Simulation summary

We ran transition-state theory on r²SCAN+rVV10 (no better than guessing on published processes) on the initial uptake of tricarbonyl(trimethylenemethane)ruthenium with no inhibitor on bare NiSi(010), in the setting Pnma, whose b is the shortest axis versus amorphous SiO2 with 4.1 OH per nm² (precursor at 10 Pa) (remark: this method missed its lab check on sticking probabilities; first steps on ideal surfaces, not a film's selectivity; one patch of a glass that a learned potential made; the limits are for a further step that takes 1 s or no time; the reference surface relaxed to a lower form; the slab has a lower form; this approach missed its lab check on selectivity; uptake on NiSi(010) may be too high) and found that its lower bound on log₁₀(r_NiSi(010)/r_SiO₂) at 250 °C is 7.2, its lower bound on log₁₀(r_NiSi(010)/r_SiO₂) at 350 °C is 5.6, its upper limit of the base-10 logarithm of the uptake rate on NiSi(010) relative to SiO₂ at 250 °C is 8.7 and its upper limit of the base-10 logarithm of the uptake rate on NiSi(010) relative to SiO₂ at 350 °C is 10.3.